NiAg₄ (C2/m)
functional: EAM (force field)
shear modulus (Hill average): 36.40 GPa
Young's modulus (Hill average): 98.87 GPa
highest zone-centre vibration of the computed cell: 189.7 cm⁻¹
Poisson's ratio (Hill average): 0.358
longitudinal speed of sound in a polycrystal: 4.035 km/s
transverse speed of sound in a polycrystal: 1.898 km/s

TiN (Fm3̄m), on the lattice of ZrN
functional: PET-MAD-S 1.6 (machine-learned potential)
shear modulus (Hill average): 78.14 GPa
Young's modulus (Hill average): 181.5 GPa
elastic constant C11: 144.3 GPa
elastic constant C12: 61.92 GPa
elastic constant C44: 119.8 GPa
Poisson's ratio (Hill average): 0.162
experimental value: unstrained TiN (NaCl type, Fm-3m): Young's modulus 390 GPa; unstrained TiN (cubic, Fm-3m): shear modulus 192 GPa, Poisson's ratio 0.19

Hf₄Al₂CN (P3̄m1)
functional: SevenNet-l3i5 (machine-learned potential)
shear modulus (Hill average): 62.13 GPa
Young's modulus (Hill average): 162.5 GPa
elastic constant C11: 215.4 GPa
elastic constant C12: 104.6 GPa
elastic constant C13: 100.1 GPa
elastic constant C33: 227.1 GPa

NaLaZr₂O₆ (P4/mmm)
functional: DFT-PBEsol
shear modulus (Hill average): 77.55 GPa
Young's modulus (Hill average): 201.6 GPa
elastic constant C11: 310.8 GPa
elastic constant C12: 65.96 GPa
elastic constant C13: 105.9 GPa

CsV₂P₂ (I4/mmm)
functional: MACE-MPA-0 (machine-learned potential)
shear modulus (Hill average): 26.20 GPa
Young's modulus (Hill average): 66.07 GPa
elastic constant C11: 54.07 GPa
elastic constant C12: 31.91 GPa
elastic constant C13: 37.71 GPa
elastic constant C33: 121.7 GPa

Ba2SrZr3O9 (P4/mmm)
functional: SevenNet-l3i5 (machine-learned potential)
shear modulus (Hill average): 86.48 GPa
Young's modulus (Hill average): 217.6 GPa
elastic constant C11: 297.0 GPa
elastic constant C12: 77.55 GPa
elastic constant C13: 76.11 GPa
elastic constant C33: 296.9 GPa

TaNb₃P₄ (Pmm2)
functional: DFT-PBE
remark: doubtful
shear modulus (Hill average): 93.50 GPa
Young's modulus (Hill average): 241.3 GPa
Poisson's ratio (Hill average): 0.290
longitudinal speed of sound in a polycrystal: 6.462 km/s
transverse speed of sound in a polycrystal: 3.513 km/s
elastic Debye temperature: 463.2 K

rock-salt KCl (Fm3̄m)
functional: r2SCAN+rVV10
shear modulus (Hill average): 10.99 GPa
Young's modulus (Hill average): 28.16 GPa
elastic constant C11: 53.44 GPa
elastic constant C12: 5.43 GPa
elastic constant C44: 6.11 GPa
experimental value: shear modulus 9.4 GPa (sylvite, isotropic polycrystal average), Young's modulus 25 GPa (cubic, polycrystal, 293 K), C11 39.8 GPa (rock-salt, single crystal, 293 K), C12 6.6 GPa (rocksalt), C44 6.25 GPa (rocksalt)

GaY₂N₃ (P3m1)
functional: MACE-MPA-0 (machine-learned potential)
shear modulus (Hill average): 25.87 GPa
Young's modulus (Hill average): 71.21 GPa
elastic constant C11: 150.5 GPa
elastic constant C12: 81.97 GPa
elastic constant C13: 93.55 GPa
elastic constant C33: 89.60 GPa

zinc-blende GaSb (F-43m)
functional: DFT-PBEsol
remark: doubtful: differences from other cells or methods may come from unequal k-meshes, smearings or other settings
shear modulus (Hill average): 30.99 GPa
Young's modulus (Hill average): 77.42 GPa
experimental value: shear modulus 35.4 GPa (zincblende, isotropic polycrystal average), Young's modulus 88 GPa (zincblende, isotropic polycrystal average)

Al₃BN₄ (P4̄3m)
functional: PET-OMat-S (machine-learned potential)
shear modulus (Hill average): 164.2 GPa
Young's modulus (Hill average): 394.0 GPa
elastic constant C11: 368.0 GPa
elastic constant C12: 143.8 GPa
elastic constant C44: 212.2 GPa

HfTiGeSi₃ (C2)
functional: PET-OMat-S (machine-learned potential)
shear modulus (Hill average): 88.83 GPa
Young's modulus (Hill average): 216.5 GPa

Cs₂NaGaCl₆ (P4/mmm)
functional: PET-OMat-S (machine-learned potential)
shear modulus (Hill average): 9.83 GPa
Young's modulus (Hill average): 24.58 GPa
elastic constant C11: 40.63 GPa
elastic constant C12: 10.89 GPa
elastic constant C13: 7.32 GPa
elastic constant C33: 22.46 GPa

TaW₃Si₈ (Cmmm)
functional: PET-OMAD-S (machine-learned potential)
shear modulus (Hill average): 157.1 GPa
Young's modulus (Hill average): 375.3 GPa

Sr₂SeSO₆ (Pm)
functional: SevenNet-l3i5 (machine-learned potential)
shear modulus (Hill average): 22.09 GPa
Young's modulus (Hill average): 56.68 GPa
Poisson's ratio (Hill average): 0.283
longitudinal speed of sound in a polycrystal: 4.218 km/s
transverse speed of sound in a polycrystal: 2.320 km/s
elastic Debye temperature: 309.0 K

In₅PNSb₃ (R3m)
functional: PET-MAD-S 1.6 (machine-learned potential)
shear modulus (Hill average): 13.24 GPa
Young's modulus (Hill average): 36.59 GPa
elastic constant C11: 65.61 GPa
elastic constant C12: 44.78 GPa
elastic constant C13: 35.50 GPa
elastic constant C33: 103.7 GPa

PbSnSSe (R3m)
functional: PET-OMat-S (machine-learned potential)
shear modulus (Hill average): 14.76 GPa
Young's modulus (Hill average): 39.13 GPa
elastic constant C11: 67.95 GPa
elastic constant C12: 26.18 GPa
elastic constant C13: 28.18 GPa
elastic constant C33: 43.16 GPa

Li₅ClBr₄ (I4/mmm)
functional: PBEsol+D3
shear modulus (Hill average): 23.75 GPa
Young's modulus (Hill average): 57.28 GPa
elastic constant C11: 63.68 GPa
elastic constant C12: 17.51 GPa
elastic constant C13: 15.60 GPa

TaAs (I4₁md)
functional: rev-vdW-DF2
shear modulus (Hill average): 90.42 GPa
Young's modulus (Hill average): 231.7 GPa
elastic constant C11: 284.8 GPa
elastic constant C12: 153.2 GPa
elastic constant C13: 122.3 GPa
elastic constant C33: 238.0 GPa

SnGe₂Si₃N₈ (Pm)
functional: DFT-PBEsol
shear modulus (Hill average): 76.91 GPa
Young's modulus (Hill average): 197.9 GPa
Poisson's ratio (Hill average): 0.286
Vickers hardness (empirical estimate): 11.61 GPa
longitudinal speed of sound in a polycrystal: 7.504 km/s

Mg₄AsCl₅ (P6̄2m)
functional: SevenNet-l3i5 (machine-learned potential)
shear modulus (Hill average): 12.23 GPa
Young's modulus (Hill average): 33.07 GPa
elastic constant C11: 49.39 GPa
elastic constant C12: 39.14 GPa
elastic constant C13: 18.35 GPa
elastic constant C33: 85.57 GPa

rhombohedral KNbO3 (R3m)
functional: PET-OMAD-S (machine-learned potential)
shear modulus (Hill average): 43.76 GPa
Young's modulus (Hill average): 117.3 GPa
Poisson's ratio (Hill average): 0.341
longitudinal speed of sound in a polycrystal: 6.244 km/s
transverse speed of sound in a polycrystal: 3.069 km/s
elastic Debye temperature: 437.9 K

zinc-blende SiGe
functional: DFT-PBE
shear modulus (Hill average): 55.36 GPa
Young's modulus (Hill average): 133.2 GPa
energy relative to the Pmm2 structure: 4.89 meV/atom

CaLi₂ZrS₄ (Pc)
functional: SevenNet-l3i5 (machine-learned potential)
shear modulus (Hill average): 20.74 GPa
Young's modulus (Hill average): 54.86 GPa